[DD-RSH-CAM] 2H-molybdenum(IV) selenide [P63/mmc], Er substituting for Mo: distance from the Er atom to its nearest neighbour, Se (charge 0) = 2.69 Å, displacement of the Er atom from the lattice site (charge 0) = 0.01 Å, distance from the Er atom to its nearest neighbour, Se (charge -1) = 2.69 Å, displacement of the Er atom from the lattice site (charge -1) = 0.02 Å, distance from the Er atom to its nearest neighbour, Se (charge -2) = 2.69 Å, displacement of the Er atom from the lattice site (charge -2) = 0.03 Å